{"compound": "Ti3W2O10", "space_group": "P21/c", "method": "r2SCAN+U", "bulk modulus B [GPa]": 242}
{"compound": "Zn3Se2S(310)", "space_group": "Cmc21", "method": "r2SCAN+rVV10", "surface energy σ [J/m^2]": 0.55}
{"compound": "FeCo3Si8", "space_group": "Pm-3m", "method": "r2SCAN", "net spin moment [μB/atom]": 0.00}
{"compound": "La5Au2Bi3Sb2", "space_group": "R3m", "system": "(01-111) surface", "method": "RPBE", "ΔE_H (RPBE) [eV]": -0.14}
{"compound": "Na8HfO6", "space_group": "R-3", "method": "HSE06", "calculated minimum direct energy gap [eV]": 4.34}
{"compound": "Fe3Co4Ge(100)", "space_group": "P4/mmm", "method": "r2SCAN", "surface energy σ [J/m^2]": 2.33}
{"compound": "SrCdSiSe4", "space_group": "Ama2", "method": "r2SCAN", "density [g/cm3]": 4.66, "ΔE vs. competing phases [meV per atom]": -17, "cohesive energy E_c [eV/atom]": 3.68}
{"compound": "TiNiSi-type TiPtGe", "method": "r2SCAN", "elastic shear modulus [GPa]": 80, "elastic modulus (E) [GPa]": 211}
{"compound": "Mg2Cd15Si6B2O32", "space_group": "P-1", "method": "r2SCAN", "elastic shear modulus [GPa]": 41, "elastic modulus (E) [GPa]": 111}
{"compound": "Ta10C9", "space_group": "C2/m", "method": "r2SCAN", "density [g/cm3]": 14.42, "ΔE vs. competing phases [meV per atom]": 2, "cohesive energy E_c [eV/atom]": 8.50, "Fermi-level density of states [per eV per atom]": 0.31}
{"compound": "Lu2BeO4", "space_group": "Pnma", "method": "r2SCAN", "net spin moment [μB/atom]": 0.00}
{"compound": "Hf4Zr4TlSi8Sb4Te4", "space_group": "Cmmm", "method": "r2SCAN+rVV10", "cell volume per atom [Å^3/atom]": 22.3}
{"compound": "MgSe", "space_group": "P63/mmc", "method": "G0W0 from r2SCAN (with r2SCAN's spin-orbit coupling added)", "calculated minimum direct band gap (G0W0+SOC) [eV]": 4.10, "calculated difference between the direct and fundamental band gaps (G0W0+SOC) [eV]": 0.37}
{"compound": "Cs5Ge3(001)", "space_group": "P1", "method": "r2SCAN", "surface energy σ [J/m^2]": 0.09}
{"compound": "CuNiVO4", "space_group": "P4122", "method": "r2SCAN+U", "formation energy per atom [eV/atom]": -1.62}
{"compound": "NaSr6O6(O2)", "space_group": "P21/c", "method": "r2SCAN", "cell volume per atom [Å^3/atom]": 16.3}
{"compound": "SrBiO2", "space_group": "P21/m", "method": "a learned potential, on a structure that the potential relaxed and DFT didn't", "MLIP-relaxed volume (no DFT relaxation) [Å^3/atom]": 20.71, "ΔE_f with both energy and relaxation from an ML potential instead of DFT [eV/atom]": -2.040, "ΔE_MLIP vs. competing phases (MLIP-relaxed, not DFT-relaxed) [meV per atom]": 74}
{"compound": "Y2Ge3O9", "space_group": "P63/m", "system": "carriers: electrons", "method": "HSE06 with spin-orbit coupling where it matters, at 300 K", "HSE06 electron DOS mass [mₑ]": 0.45}
{"compound": "K2BiPaO6", "space_group": "Pm-3m", "method": "r2SCAN", "formation energy per atom [eV/atom]": -2.32}
{"compound": "RuIr2Ga4Sn", "space_group": "Pnn2", "method": "r2SCAN", "calculated VBM–CBM gap [eV]": 0.00}
{"compound": "Ba3(O2)4", "space_group": "I4/mmm", "method": "r2SCAN", "bulk modulus B [GPa]": 48}
{"compound": "YAl2", "space_group": "P6/mmm", "method": "r2SCAN", "calculated VBM–CBM gap [eV]": 0.00, "experiment": "YAl2 (Fd-3m): band gap 0 eV (a metal, no gap)"}
{"compound": "Sc3RhS6", "space_group": "Fdd2", "method": "G0W0 from r2SCAN", "calculated E_g,dir − E_g (G0W0, no excitonic effects) [eV]": 0.00}
{"compound": "Cu4Ir8Te15", "space_group": "P3m1", "method": "r2SCAN+rVV10", "elastic shear modulus [GPa]": 29, "elastic modulus (E) [GPa]": 76}
{"compound": "Pb15RhS32", "space_group": "I4", "method": "HSE06", "calculated VBM–CBM gap [eV]": 0.00}
{"compound": "Cu2Bi4Te", "space_group": "R-3m", "method": "r2SCAN+rVV10", "formation energy per atom [eV/atom]": 0.07}
{"compound": "Ru7IrO16", "space_group": "Immm", "system": "neutral O vacancy", "method": "r2SCAN", "net moment change per monovacancy (ΔM_vac) [μB]": -0.09}
{"compound": "Ag2SnCl6", "space_group": "R-3", "method": "r2SCAN+rVV10", "bulk modulus B [GPa]": 20}
{"compound": "BaBiO3", "space_group": "R3", "method": "r2SCAN", "net spin moment [μB/atom]": 0.00}
{"compound": "ReTcO6", "space_group": "Fm-3m", "method": "r2SCAN", "formation energy per atom [eV/atom]": -1.62}
{"compound": "RuTeSe", "space_group": "Pmn21", "method": "r2SCAN", "cell volume per atom [Å^3/atom]": 20.7}
{"compound": "Sc7MoBr12", "space_group": "R-3", "method": "r2SCAN+rVV10", "remark": "the magnetic order is undecided", "maximum on-site magnetic moment [μB]": 0.33, "μ_0M_s [T]": 0.00, "energetic preference for ferromagnetism over the lowest-lying alternative ordering [meV per magnetic atom]": -2}